Computed values

SbSnPS6 [R3] | r2SCAN | D_calc 3.923 g/cm^3 | avg. NN distance rNN 2.340 angstrom | lattice parameter along the a axis 6.286 angstrom | c 17.21 angstrom | ⟨dNN⟩ (Sb site, 6-fold coordination) 2.742 angstrom
Ag2CsP [I41/amd] | r2SCAN | D_calc 4.296 g/cm^3 | avg. NN distance rNN 2.695 angstrom | lattice parameter along the a axis 8.488 angstrom | c 8.147 angstrom | ⟨dNN⟩ (Ag site, 2-fold coordination) 2.354 angstrom